At the DFT (PBEsol) level, BaIn4Sb2 (space group C2/m) (+2.25% shear strain between [001] and [010]) shows a density of states within about 0.2 eV of the Fermi energy of 0.306 states/eV per atom, a strain energy of 1.050 meV atom⁻¹ and a shear stress of 0.478 GPa. According to optB88-vdW, Ti4AuIn3 (space group P4/mmm) has a density of states within about 0.2 eV of the Fermi energy of 0.890 states/eV per atom. According to HSE12s, MgNdNi₂P₂ (magnesium neodymium nickel phosphide) (space group No. 164) has a density of states within about 0.2 eV of the Fermi energy of 0.268 states/eV per atom, a spin polarization near the Fermi level of 2.95 % and a largest on-site spin moment of 3.024 μ_B. According to WC, Ta₂VWN₄ (tantalum vanadium tungsten nitride) (space group No. 156) has a density of states within about 0.2 eV of the Fermi energy of 0.255 states/eV per atom.